First-principles data

sulphur (Cmcm); DFT-r2SCAN; m_e* 0.38 m0
C7H7ClN2S (P-1), at 2 GPa; r²SCAN+D4 (remark: doubtful); m_e* 2.82 m0
PdSnSe3 (C2/m); vdW-DF; m_e* 0.31 m0
Ca2HfSe4 (P21/m); DFT-HSE06; m_e* 0.55 m0
arsenic(V) sulfide (C2/m); TM; m_e* 0.33 m0
Sr6N2BiAs (Fm-3m), same cell size and shape as Sr6N2BiSb; DFT-PBEsol; m_e* 0.21 m0
Mg4ZnCdS6 (C2); DFT-PBEsol (remark: doubtful); m_e* 0.32 m0
Hf2Zr2S5Se3 (Pm); rev-vdW-DF2; m_e* 0.42 m0
SnGe2S3 (P21/m), on the lattice of SnGe2Se3; rev-vdW-DF2; m_e* 0.21 m0
Pb6STe5 (C2/m); vdW-DF3-opt2 (remark: doubtful); m_e* 0.13 m0
ZrTiNi2Si2 (P-4m2); DFT-r2SCAN (remark: doubtful); m_e* 0.77 m0
RbFeO6I (P312), under 20 GPa pressure; DFT-PBEsol (remark: doubtful: it relaxed to a cell whose proportions differ from the given one's by over 8%); m_e* 3.22 m0
Lu3NbO7 (Cmcm); DFT-HSE06 (remark: doubtful); m_e* 2.07 m0
SrCaCd4Al4N8 (P1); DFT-r2SCAN; m_e* 0.25 m0
RaP2O6 (P-31m); DFT-PBEsol; m_e* 0.48 m0
BiSbO4 (I41/amd), on the lattice of BiVO4; LAK (remark: doubtful); m_e* 0.86 m0
CsICl6 (R-3); TASK (remark: doubtful); m_e* 1.89 m0
CsPo (Pbam), biaxial ε_∥ = +2%, (001) plane; TASK; m_e* 1.29 m0
CCl3F3Si (C2/m), +2.4% [100] uniaxial strain, lateral dimensions fixed; r²SCAN+D3(BJ)-ATM; m_e* 2.12 m0
carbon dioxide (Pa-3), under 1 GPa pressure; HSE06+D3; m_e* 0.70 m0
strontium orthostannate (P42/ncm); DFT-PBEsol; m_e* 0.39 m0
PbBe2ZnSe4 (Pm); DFT-r2SCAN; m_e* 0.50 m0
Rb2KCu3Sb2 (R-3m); DFT-PBEsol; m_e* 0.42 m0
Ga2AlPAs2 (P3m1), under 3 GPa pressure; DFT-PBEsol (remark: doubtful); m_e* 0.33 m0
C16H11ClO (P1), -0.5% biaxial strain in the (001) plane; r²SCAN+D3(BJ) (remark: doubtful); m_e* 5.82 m0
In3AlP3Sb (Pm); EV93; m_e* 0.11 m0
Sr2S3 (P-1); MGGAC; m_e* 0.48 m0
Mg4ZnSSe4 (P1), -3% uniaxial strain along [001]; GLLB-SC; m_e* 0.24 m0
Sb2Se2Te (R-3m), under uniaxial strain of +2% in the [0001] direction; rVV10 (remark: doubtful: the gap is so narrow that the bands may be inverted); m_e* 0.10 m0
Li2Ta2SeTe3 (P3m1); DFT-r2SCAN (remark: doubtful); m_e* 0.40 m0
Cs2InCl5 (P4/mmm), +1% [100] uniaxial strain, lateral dimensions fixed; DFT (LDA) (remark: doubtful: the pseudopotential, basis or grid may have caused an error); m_e* 1.02 m0
CuAgSbO3 (Pc); DFT-r2SCAN; m_e* 1.95 m0